## monoclinic Hf2Se3 (#11), (010) slab, 11.0 Å thick film
PBEsol results
surface energy per unit area: 0.89 J/m2